The complex formed by the oxygen vacancy and the oxygen vacancy in HfO2 [Pca2_1] (in its lowest form at each charge) was studied in HSE06 (remark: the pair may not be bound; a doubtful electronic state; its two charges lie on unlike sites or axes; not checked against measurements), where its (+4/+2) charge transition level above the VBM at -1.5% hydrostatic volume change equals 3.686 eV, its (+4/+2) charge transition level above the VBM at +1.5% hydrostatic volume change equals 3.702 eV, its CTL (+4/+2) referenced to the valence band edge, +2% in-plane biaxial strain on (001) equals 3.656 eV, its CTL (+4/+2) referenced to the valence band edge at -1% strain, uniaxial loading along [100] equals 3.707 eV and its CTL (+4/+2) referenced to the valence band edge at +1% strain, uniaxial loading along [100] equals 3.680 eV.